First-principles data

isolated neutral S–Te atom pair, lowest potential curve found, separated-atom asymptote set to zero by scalar-relativistic PBE0 (remark: not checked against measurements) -> interaction potential at an internuclear distance of 0.7 Å 541.4 eV, interaction potential at an internuclear distance of 0.8 Å 333.5 eV, interaction potential at an internuclear distance of 0.9 Å 214.6 eV, interaction potential at an internuclear distance of 1 Å 142.9 eV, interaction potential at an internuclear distance of 1.1 Å 96.62 eV, interaction potential at an internuclear distance of 1.2 Å 64.98 eV
isolated neutral Cl–Y atom pair, lowest potential curve found, separated-atom asymptote set to zero by scalar-relativistic ωB97M-V (remark: not checked against measurements) -> interaction potential at an internuclear distance of 1.1 Å 83.69 eV, interaction potential at an internuclear distance of 1.2 Å 56.50 eV, interaction potential at an internuclear distance of 1.3 Å 37.55 eV, interaction potential at an internuclear distance of 1.4 Å 23.90 eV, interaction potential at an internuclear distance of 1.5 Å 14.50 eV, interaction potential at an internuclear distance of 1.6 Å 7.912 eV
isolated neutral He–Os atom pair, lowest potential curve found, separated-atom asymptote set to zero by scalar-relativistic ωB97M-V (remark: not checked against measurements; lacks spin-orbit coupling, which matters here) -> interaction potential at an internuclear distance of 0.6 Å 141.5 eV, interaction potential at an internuclear distance of 0.7 Å 82.17 eV, interaction potential at an internuclear distance of 0.8 Å 49.03 eV, interaction potential at an internuclear distance of 0.9 Å 29.53 eV, interaction potential at an internuclear distance of 1 Å 17.77 eV, interaction potential at an internuclear distance of 1.1 Å 10.65 eV
isolated neutral Fe–Pb atom pair, lowest potential curve found, separated-atom asymptote set to zero by scalar-relativistic ωB97M-V (remark: not checked against measurements) -> interaction potential at an internuclear distance of 0.8 Å 476.2 eV, interaction potential at an internuclear distance of 0.9 Å 296.4 eV
an isolated pair of neutral Ca and Sc atoms, lowest electronic state found, relative to the separate atoms by scalar-relativistic ωB97M-V (remark: not checked against measurements) -> interaction potential at an internuclear distance of 0.2 Å 8123.5 eV, interaction potential at an internuclear distance of 0.25 Å 5186.6 eV, interaction potential at an internuclear distance of 0.3 Å 3414.8 eV, interaction potential at an internuclear distance of 0.35 Å 2340.5 eV, interaction potential at an internuclear distance of 0.4 Å 1654.1 eV, interaction potential at an internuclear distance of 0.45 Å 1200.8 eV
free pair of neutral calcium atoms, lowest potential curve found, separated-atom asymptote set to zero by scalar-relativistic r2SCAN (remark: not checked against measurements) -> interaction potential at an internuclear distance of 0.2 Å 7782.3 eV, interaction potential at an internuclear distance of 0.25 Å 5001.1 eV, interaction potential at an internuclear distance of 0.3 Å 3302.8 eV, interaction potential at an internuclear distance of 0.35 Å 2265.2 eV, interaction potential at an internuclear distance of 0.4 Å 1610.9 eV, interaction potential at an internuclear distance of 0.45 Å 1176.8 eV
isolated neutral Xe–Cs atom pair, lowest potential curve found, separated-atom asymptote set to zero by scalar-relativistic ωB97M-V (remark: not checked against measurements) -> interaction potential at an internuclear distance of 0.35 Å 10502.3 eV, interaction potential at an internuclear distance of 0.4 Å 7304.9 eV, interaction potential at an internuclear distance of 0.45 Å 5236.5 eV, interaction potential at an internuclear distance of 0.5 Å 3834.9 eV, interaction potential at an internuclear distance of 0.6 Å 2118.6 eV, interaction potential at an internuclear distance of 0.7 Å 1291.7 eV
isolated neutral Ni–As atom pair, lowest potential curve found, separated-atom asymptote set to zero by scalar-relativistic Hartree-Fock (remark: not checked against measurements) -> interaction potential at an internuclear distance of 0.25 Å 9522.9 eV, interaction potential at an internuclear distance of 0.3 Å 6247.6 eV, interaction potential at an internuclear distance of 0.35 Å 4194.7 eV, interaction potential at an internuclear distance of 0.4 Å 2834.7 eV, interaction potential at an internuclear distance of 0.45 Å 1986.9 eV, interaction potential at an internuclear distance of 0.5 Å 1443.5 eV
isolated neutral Zn–As atom pair, lowest potential curve found, separated-atom asymptote set to zero by scalar-relativistic LDA (remark: not checked against measurements) -> interaction potential at an internuclear distance of 2 Å -0.362 eV, interaction potential at an internuclear distance of 2.2 Å -0.695 eV, interaction potential at an internuclear distance of 2.4 Å -0.716 eV
isolated neutral H–Ir atom pair, lowest potential curve found, separated-atom asymptote set to zero by scalar-relativistic LDA (remark: not checked against measurements; lacks spin-orbit coupling, which matters here) -> interaction potential at an internuclear distance of 1 Å 3.948 eV, interaction potential at an internuclear distance of 1.1 Å 0.191 eV, interaction potential at an internuclear distance of 1.2 Å -2.019 eV, interaction potential at an internuclear distance of 1.3 Å -3.253 eV
isolated neutral Al–Rb atom pair, lowest potential curve found, separated-atom asymptote set to zero by scalar-relativistic ωB97M-V (remark: not checked against measurements) -> interaction potential at an internuclear distance of 1.8 Å 6.812 eV, interaction potential at an internuclear distance of 2 Å 3.701 eV, interaction potential at an internuclear distance of 2.2 Å 1.947 eV, interaction potential at an internuclear distance of 2.4 Å 0.908 eV, interaction potential at an internuclear distance of 2.6 Å 0.308 eV, interaction potential at an internuclear distance of 2.8 Å -0.006 eV
an isolated pair of neutral C and Ge atoms, lowest electronic state found, relative to the separate atoms by scalar-relativistic r2SCAN (remark: not checked against measurements) -> interaction potential at an internuclear distance of 0.9 Å 46.74 eV, interaction potential at an internuclear distance of 1 Å 27.93 eV, interaction potential at an internuclear distance of 1.1 Å 15.68 eV, interaction potential at an internuclear distance of 1.2 Å 7.763 eV, interaction potential at an internuclear distance of 1.3 Å 2.802 eV, interaction potential at an internuclear distance of 1.4 Å -0.154 eV
an isolated pair of neutral Sc and Tc atoms, lowest electronic state found, relative to the separate atoms by scalar-relativistic CCSD(T) (remark: not checked against measurements) -> interaction potential at an internuclear distance of 0.4 Å 2948.7 eV, interaction potential at an internuclear distance of 0.45 Å 2117.7 eV, interaction potential at an internuclear distance of 0.5 Å 1559.0 eV, interaction potential at an internuclear distance of 0.6 Å 892.0 eV, interaction potential at an internuclear distance of 0.7 Å 524.7 eV, interaction potential at an internuclear distance of 0.8 Å 302.0 eV
isolated neutral Ru–Hg atom pair, lowest potential curve found, separated-atom asymptote set to zero by scalar-relativistic Hartree-Fock (remark: not checked against measurements) -> interaction potential at an internuclear distance of 0.9 Å 449.6 eV, interaction potential at an internuclear distance of 1 Å 280.3 eV, interaction potential at an internuclear distance of 1.1 Å 180.5 eV, interaction potential at an internuclear distance of 1.2 Å 119.4 eV, interaction potential at an internuclear distance of 1.3 Å 80.61 eV, interaction potential at an internuclear distance of 1.4 Å 55.24 eV
isolated neutral F–Mg atom pair, lowest potential curve found, separated-atom asymptote set to zero by scalar-relativistic MP2 (remark: not checked against measurements) -> interaction potential at an internuclear distance of 0.1 Å 8215.6 eV, interaction potential at an internuclear distance of 0.15 Å 4261.4 eV, interaction potential at an internuclear distance of 0.2 Å 2579.0 eV, interaction potential at an internuclear distance of 0.25 Å 1677.6 eV, interaction potential at an internuclear distance of 0.3 Å 1124.5 eV, interaction potential at an internuclear distance of 0.35 Å 770.7 eV
isolated neutral F–Te atom pair, lowest potential curve found, separated-atom asymptote set to zero by scalar-relativistic r2SCAN (remark: not checked against measurements) -> interaction potential at an internuclear distance of 0.5 Å 924.1 eV, interaction potential at an internuclear distance of 0.6 Å 521.7 eV, interaction potential at an internuclear distance of 0.7 Å 314.1 eV, interaction potential at an internuclear distance of 0.8 Å 197.7 eV, interaction potential at an internuclear distance of 0.9 Å 124.5 eV, interaction potential at an internuclear distance of 1 Å 74.83 eV
isolated neutral Tc–Tl atom pair, lowest potential curve found, separated-atom asymptote set to zero by scalar-relativistic ωB97M-V (remark: not checked against measurements; lacks spin-orbit coupling, which matters here) -> interaction potential at an internuclear distance of 1.1 Å 183.5 eV, interaction potential at an internuclear distance of 1.2 Å 120.8 eV, interaction potential at an internuclear distance of 1.3 Å 80.39 eV, interaction potential at an internuclear distance of 1.4 Å 53.79 eV, interaction potential at an internuclear distance of 1.5 Å 36.15 eV, interaction potential at an internuclear distance of 1.6 Å 24.18 eV
an isolated pair of neutral Br and Mo atoms, lowest electronic state found, relative to the separate atoms by scalar-relativistic Hartree-Fock (remark: not checked against measurements) -> interaction potential at an internuclear distance of 0.7 Å 707.5 eV, interaction potential at an internuclear distance of 0.8 Å 443.1 eV, interaction potential at an internuclear distance of 0.9 Å 286.7 eV, interaction potential at an internuclear distance of 1 Å 188.0 eV, interaction potential at an internuclear distance of 1.1 Å 125.2 eV, interaction potential at an internuclear distance of 1.2 Å 83.46 eV
isolated neutral As–Ag atom pair, lowest potential curve found, separated-atom asymptote set to zero by scalar-relativistic ωB97M-V (remark: not checked against measurements; the basis may hold a barely bound electron too tightly) -> interaction potential at an internuclear distance of 0.35 Å 6383.3 eV
isolated neutral B–Zn atom pair, lowest potential curve found, separated-atom asymptote set to zero by scalar-relativistic r2SCAN (remark: not checked against measurements) -> interaction potential at an internuclear distance of 0.1 Å 10546.2 eV, interaction potential at an internuclear distance of 0.125 Å 7328.4 eV, interaction potential at an internuclear distance of 0.15 Å 5313.5 eV, interaction potential at an internuclear distance of 0.2 Å 3018.4 eV, interaction potential at an internuclear distance of 0.25 Å 1856.7 eV, interaction potential at an internuclear distance of 0.3 Å 1222.9 eV
isolated neutral Ne–Lu atom pair, lowest potential curve found, separated-atom asymptote set to zero by scalar-relativistic ωB97M-V (remark: not checked against measurements) -> interaction potential at an internuclear distance of 0.6 Å 564.6 eV, interaction potential at an internuclear distance of 0.7 Å 318.8 eV, interaction potential at an internuclear distance of 0.8 Å 188.5 eV, interaction potential at an internuclear distance of 0.9 Å 117.3 eV, interaction potential at an internuclear distance of 1 Å 75.59 eV, interaction potential at an internuclear distance of 1.1 Å 49.68 eV
isolated neutral K–Ca atom pair, lowest potential curve found, separated-atom asymptote set to zero by scalar-relativistic PBE0 (remark: not checked against measurements) -> interaction potential at an internuclear distance of 0.2 Å 7439.4 eV, interaction potential at an internuclear distance of 0.25 Å 4800.0 eV, interaction potential at an internuclear distance of 0.3 Å 3189.4 eV, interaction potential at an internuclear distance of 0.35 Å 2187.3 eV, interaction potential at an internuclear distance of 0.4 Å 1558.9 eV, interaction potential at an internuclear distance of 0.45 Å 1146.4 eV
an isolated pair of neutral Tc and Bi atoms, lowest electronic state found, relative to the separate atoms by scalar-relativistic MP2 (remark: not checked against measurements; lacks spin-orbit coupling, which matters here) -> interaction potential at an internuclear distance of 1.2 Å 132.6 eV, interaction potential at an internuclear distance of 1.3 Å 87.36 eV, interaction potential at an internuclear distance of 1.4 Å 57.14 eV, interaction potential at an internuclear distance of 1.5 Å 38.33 eV, interaction potential at an internuclear distance of 1.8 Å 9.169 eV, interaction potential at an internuclear distance of 2 Å 1.595 eV
an isolated pair of neutral Cu and Tc atoms, lowest electronic state found, relative to the separate atoms by scalar-relativistic r2SCAN (remark: not checked against measurements) -> interaction potential at an internuclear distance of 0.7 Å 561.9 eV, interaction potential at an internuclear distance of 0.8 Å 322.3 eV